First-principles data

With DD-PBE0 on HSE06 geometries, we obtain for Mo on In's site next to interstitial F in bixbyite In2O3 (Ia-3) (charge 0, spin 1, on the In site with 6 O at a mean 2.19 Å, about C1 symmetry, nucleus: Mo with 6 O at 1.96 to 2.17 Å and 1 F at 2.07 Å, part of the defect and with the most spin) a N↑ − N↓ in the atom's Voronoi cell of 1.647 electrons.
Calculations on cleavage on the (0001) plane of hexagonal BeO (No. 186) (wz, cut across a 1.65 Å interplanar spacing, Be/O terminations on opposite sides) with r²SCAN yield a decohesion energy without relaxation at a separation of 0.15 Å beyond the equilibrium interplanar spacing of 0.281 J/m2, a decohesion energy without relaxation at a separation of 0.3 Å beyond the equilibrium interplanar spacing of 0.921 J/m2, a decohesion energy without relaxation at a separation of 0.45 Å beyond the equilibrium interplanar spacing of 1.723 J/m2, a decohesion energy without relaxation at a separation of 0.6 Å beyond the equilibrium interplanar spacing of 2.583 J/m2, a decohesion energy without relaxation at a separation of 0.8 Å beyond the equilibrium interplanar spacing of 3.729 J/m2 and a decohesion energy without relaxation at a separation of 1.05 Å beyond the equilibrium interplanar spacing of 5.073 J/m2.
Calculations on Mg replacing Hf near the interface of an amorphous HfO2 layer on amorphous SiO2 (located 0.2 Å from interface 2 within amorphous SiO2, 7 O nearest neighbours, E_F at VBM(a-HfO2), μ referenced to hcp Mg, hcp Hf) with r²SCAN (remark: one site in one model; includes a wider rearrangement of the stack; not converged with the cell's size; not checked against measurements) yield a ΔH_f (q = 0) of 6.11 eV.
Calculations on Zn_6 on the α-cristobalite SiO2(101) surface, surface F concentration 4.9 nm⁻² (prior to any reaction with the substrate) with GGA-PBEsol (remark: the same calculation in r2SCAN+rVV10 missed its lab check; a larger cell may hold a lower, longer shape; the flat form isn't level) yield an E(heaped or upright) − E(flat-lying) of -0.47 eV.
Calculations on the reaction [NbO(OH)3(H2O)2] + C10H16N2O8 ⇌ [NbO(C10H13N2O8)(H2O)] + 4 H2O in aqueous solution (ligand, in any protonation state: ethylenediaminetetraacetate) with r2SCAN-D4/SMD//B3LYP-D4 with 12 explicit outer waters (remark: not checked against measurements, and ωB97M-V/SMD's mean absolute error on binding constants is 2.5 log units) yield a logarithmic equilibrium constant log K at 25 °C of 7.7.
Calculations on an ordered alloy with Ca on 1 of 16 Ru sites in Ru (No. 194) (cell formula Ru15Ca, SG P-6m2, charge 0, tensile axis [0001], other σ_ij = 0) with r²SCAN (remark: run without spin, though a magnetic state lies lower at the highest stress) yield a true stress at 1% tensile strain of 4.10 GPa, a true stress at 2.5% tensile strain of 9.72 GPa, a true stress at 5% tensile strain of 17.3 GPa, a true stress at 7.5% tensile strain of 22.5 GPa, a true stress at 10% tensile strain of 25.6 GPa and a true stress at 12.5% tensile strain of 27.4 GPa.
With ωB97X-D3(BJ), we obtain for the reactant complex of the gas-phase addition WO2Cl2 + SiCl(CH3)3 → WO(Si(CH3)3(O))Cl3 (singlet state) a length of the Si–Cl bond that is cleaved in the reaction of 2.12 Å, a MBO(Si–Cl) for the bond broken during the reaction of 0.91, a r_W–Cl (bond formed during the reaction) of 3.00 Å, a W-Cl MBO (bond formed on reaction) of 0.21, a r_Si–O (bond formed during the reaction) of 3.41 Å and a Si-O MBO (bond formed on reaction) of 0.00.
With GGA-PBEsol, we obtain for the band of the Si-H stretch of SiH3 bonded to Si (the higher in wavenumber of 2 such; 2 modes per cell) at the reacting site after the step Si2H6(g) → Si2H5* + H* (at the two atoms of one dimer (bare Si and bare Si)) on clean Si0.5Ge0.5(001)(2×1) (lateral cell size 2.5 nm²) (remark: not checked against measurements; the product may have lower forms) an infrared band strength per cell for out-of-plane polarisation of 39 km/mol.
Calculations on B-substituted GaN (P63mc, Ga-site dopant fraction 6.25%, dopant concentration 2.7×10²¹ cm⁻³) (neutral dopants in a periodic supercell, undoped r2SCAN lattice parameters, without SOC) with HSE06 on r2SCAN geometries (remark: not checked against measurements) yield a ΔE_VBM (doped minus undoped, host cores aligned) of 0.056 eV, a VBM spectral weight of 94 %, a B contribution to the valence band maximum of 0.2 %, a change in CBM energy due to doping, with the host atom cores as reference of -0.107 eV, an unfolded weight at the conduction band edge E_c of 94 % and a proportion of the CBM wavefunction residing on B of 3.4 %.
With CCSD(T)//ωB97X-D3(BJ), we obtain for the gas-phase ion-pair formation e⁻ + Ti(vinyl)4 → Ti(vinyl)3⁺ + C2H3⁻ + e⁻ (remark: not checked against measurements) a thermochemical threshold at 0 K of 8.18 eV.
Calculations on a scandium-for-gallium substitution complexed with a native nitrogen interstitial (Sc_Ga–N_i) in GaN (charge -1, C1 symmetry, local vibrational mode: the 2nd highest of 5) with r²SCAN (remark: the structure may be metastable in r2SCAN) yield a harmonic ¹⁴N → ¹⁵N isotope shift for the defect N atom of -10.0 cm⁻¹ and a harmonic mode shift Δν on ¹⁵N labelling of one ¹⁴N site 1.45 Å away from the defect N of -11.6 cm⁻¹.
Calculations on the band of the rock of CH3 bonded to N (mixed with the antisymmetric N-C stretch of CH3 bonded to N; the 3rd highest in wavenumber of 4 such; 5 modes per cell) at the reacting site after the step Hf(NMe2)4 → Hf(NMe2)3* + NMe2* on pristine Ir(111) slab (lateral cell size 1.0 nm²) with r2SCAN+rVV10 (remark: the product may have lower forms) yield a weight of the assigned motion in the band of 76 %.
Calculations on the aqueous conversion of [WO(C2H3O2)(OH)2(H2O)2] (distorted octahedral, doublet, ligand bound by 1 carboxyl O) to [WO(C2H3O2)(OH)2(H2O)] (trigonal bipyramidal, doublet, ligand bound by 1 carboxyl O) (balanced by liquid water; ligand, in any protonation state: acetate) with ωB97M-V/SMD//B3LYP-D4 with no outer waters (remark: not checked against measurements) yield a ΔG⦵ at 25 °C of 13.8 kJ mol⁻¹.
Calculations on the aqueous conversion of [Co(C3H4N2)(OH)(H2O)4]²⁺ (octahedral, singlet, ligand bound by 1 ring N, protonated at ring N) to [Co(C3H3N2)(H2O)5]²⁺ (octahedral, quintet, ligand bound by 1 ring N) (balanced by liquid water; ligand, in any protonation state: imidazole) with ωB97M-V/SMD//B3LYP-D4 with no outer waters (remark: not checked against measurements) yield a ΔG⦵ at 25 °C of -27.8 kJ mol⁻¹.
Calculations on a sulfur-for-oxygen substitution complexed with the hydrogen interstitial (S_O–H_i) in monoclinic HfO2 (No. 14) (O site surrounded by 3 Hf atoms averaging 2.08 Å away, m_tot(q = +1) = 0 μB, m_tot(q = 0) = 1 μB) with DD-r2SCAN (remark: one charge is never the lowest (negative U); such values missed their lab check) yield a Franck–Condon energy E_FC in final charge state +1, from the ground-state geometry of initial charge state 0 of 1.08 eV, a S (q = +1, from the q = 0 geometry) of 29, an energy of the effective phonon mode at charge +1, 1D configuration coordinate for the +1/0 transition of 31 meV and an energy of the effective phonon mode at charge 0, 1D configuration coordinate for the +1/0 transition of 28 meV.
Calculations on an adlayer of CN on the Al-terminated (110) facet of ZrAl3 in the D0₂₃ structure (simulation cell of 1.47 nm² in the surface plane) with optB88-vdW//rev-vdW-DF2 (remark: not checked against measurements; the surface itself rearranges; at best metastable in rev-vdW-DF2; lies above a mixture of thinner and denser layers in rev-vdW-DF2) yield an E_f/adsorbate (mean) at 5.4 per nm², gas references CH4, NH3 and H2 of 1.92 eV.
Calculations on HI adsorbed on Mo(110) precovered with 1.7 C6H6 per nm² (1.75 nm² cell) with rev-vdW-DF2 yield a net atoms-in-molecules (AIM) charge of the adsorbate of -0.26 e, a work-function difference between the surface with and without the adsorbate of -0.03 eV and a harmonic ν_max of the adsorbate of 1190 cm⁻¹.
Calculations on the reaction Cu(P(CH3)3)(acac)* → Cu(P(CH3)3)* + acac* on Al-terminated θ-CuAl2(001) precovered with 10.9 Al per nm² (1.83 nm² cell, acac: acetylacetonate) with rev-vdW-DF2 (remark: this method missed its lab check on clean surfaces' barriers; the surface itself rearranges; an adsorbed state may be short-lived; it may split as it lands; the saddle has no imaginary mode on a rigid slab; an earlier saddle may be higher) yield a reaction barrier measured from the adsorbed reactant of 0.01 eV.
With r²SCAN, we obtain for an O atom (bonded to 2 In and 2 Zn; 3.40 Å from the defect) at an O vacancy (charge 0; the missing O was bonded to 4 Zn; nearest metals Zn at 1.6 Å, Zn at 1.7 Å, Zn at 1.8 Å, Zn at 2.0 Å and Zn at 3.4 Å) in amorphous In-Zn mixed oxide with a molar In-to-Zn ratio of 1:5 (remark: not checked against measurements; a learned potential made the glass; with the core hole its sign may differ) an initial-state O 1s core-level shift (CLS) from the mean O binding energy in the defect-free film of 0.24 eV and an O 1s binding energy shift in the initial-state approximation, relative to the same atom without the defect of 0.06 eV.
With DD-r2SCAN, we obtain for Li on Ga's site next to Zr on Ga's site in beta-Ga2O3 (C2/m) (in its lowest form at each charge) (remark: the supercell may bias an open shell's anisotropy; not checked against measurements) a formation energy sensitivity to equibiaxial tensile strain in the (001) plane for the defect with charge 0, ∂E_form/∂ε of -199 meV/% and a formation energy change per unit tensile strain under [100] uniaxial stress, defect charge 0 of -64 meV/%.
With HSE06 + one-dimensional multiphonon theory, we obtain for a vanadium-for-germanium substitution in argutite (GeO2) (total spin moment of 0 μB in the +1 charge state and 1 μB in the 0 charge state) (remark: other routes probably dominate; such values missed their lab check badly, and real capture can be far faster) a σ_p(T = 150 K) for direct multiphonon capture of a hole at a defect of charge 0 of 5.2e-20 cm², a σ_p(T = 450 K) for direct multiphonon capture of a hole at a defect of charge 0 of 2.5e-20 cm², a direct multiphonon hole capture coefficient at room temperature for the defect in charge state 0 of 3.5e-13 cm³/s and an E_a of the hole-capture cross-section σ_p(T) around 300 K (initial charge state q = 0) of -0.02 eV.
Calculations on the removal of one surface atom as SrCl2(g) on initially bare TiO2-terminated tetragonal SrTiO3(001) surface with 2 Cl in place of each of 2.5 O per nm² (lateral cell area of 1.21 nm²) with HSE06//r2SCAN+rVV10 (remark: not checked against measurements; an upper bound) yield an energy of removal at the most favourable site found, using surface ligands where any are needed of 5.27 eV.
With HSE06, we obtain for oxygen interstitial close to the amorphous Al2O3/amorphous SiO2 interface (z = 2.0 Å into a-Al2O3 (z = 0 at interface 1), bonding neighbors: q = +1, 1 Al + 1 O, and q = -2, 3 Al) (remark: one site in one model; the glass itself may hold the carrier; includes a wider rearrangement of the stack; not converged with the cell's size; this method missed its lab check) a +1/0 trap level above the valence band edge of amorphous Al2O3 of 0.69 eV, an E_C − E_t (+1/0, a-Al2O3) of 4.75 eV, a +1/0 trap level above the valence band edge of amorphous SiO2 of 1.21 eV and an E_C − E_t (+1/0, a-SiO2) of 6.27 eV.
Calculations on an aluminum-for-lanthanum substitution complexed with an oxygen monovacancy (Al_La–V_O) in hexagonal La2O3 (charge -2, spin 1, on the O site with 4 La at a mean 2.39 Å, about C1 symmetry, nucleus: La with 6 O at 2.38 to 2.85 Å, 3.92 Å from the atom with the most spin) with PBEsol on HSE06 geometries (remark: the ground state is unsure; probably depends on the cell's size) yield a N↑ − N↓ in the atom's Voronoi cell of 0.161 electrons.